Compound & Space group & System & Method & Remark & Formation energy from the elements [eV atom⁻¹] \\
\hline
IrAl2 intermetallic & Fm-3m & - & MACE-MPA-0 (machine-learned potential) & - & -0.71 \\
cadmium mercury telluride (CdHg2Te3) & F222 & - & PET-OMAD-S (machine-learned potential) & - & -0.06 \\
praseodymium lutetium selenide (PrLuSe3) & Cmcm & - & PET-OMat-S (machine-learned potential) & - & -1.88 \\
NbCo4Al5 intermetallic & P4/mmm & - & DFT-LDA & doubtful: it includes the strain energy of another functional's geometry & -0.61 \\
barium bismuth oxide (Ba2Bi2O7) & C2/m & - & SevenNet-0 (machine-learned potential) & - & -1.55 \\
zirconium tantalum silicide (ZrTa2Si2) & P4/mbm & - & DFT-LDA & doubtful: it includes the strain energy of another functional's geometry & -0.69 \\
Ga6AlN3P4 & R3m & - & DFT (PBEsol) & - & -0.30 \\
TiSn3S7Te & P3m1 & - & HSE06 hybrid DFT & doubtful: it includes the strain energy of another functional's geometry & -0.56 \\
Ni7AuSn8 intermetallic & P-3m1 & - & SevenNet-0 (machine-learned potential) & - & -0.25 \\
strontium manganese nickel germanide (SrMnNiGe2) & F222 & F222-ordered & r2SCAN+rVV10 & - & -0.49 \\
Mg4GaSn5 intermetallic & P4/mmm & - & optB88-vdW & doubtful: it includes the strain energy of another functional's geometry & -0.08 \\
palladium nickel germanide (PdNi2Ge4) & R-3m & - & DFT (PBEsol) & - & -0.33 \\
Sc2Au2Ag3 intermetallic & C2/m & - & DFT-LDA & doubtful: it includes the strain energy of another functional's geometry & -0.48 \\
Pb5ZnSTe5 & P3m1 & - & r2SCAN meta-GGA & - & -0.37 \\
Ag2CuGa2 intermetallic & I4mm & - & r2SCAN meta-GGA & - & 0.04 \\
L21 ZrCo2Ga & - & - & DFT (PBEsol) & - & -0.49 \\